Calculated properties

r²SCAN gives an O atom (bonded to 2 In and 2 Zn; 2.78 Å from the defect) at interstitial H (charge +1; as a hydroxyl; nearest metals Zn at 2.2 Å, In at 2.5 Å, In at 2.6 Å, Ga at 2.6 Å and In at 2.7 Å) in amorphous form of InGaZnO₄ (remark: such values missed their lab check; a learned potential made the glass) a quadrupole coupling C_Q of ¹⁷O of -3.57 MHz and a field-gradient asymmetry η of 0.50.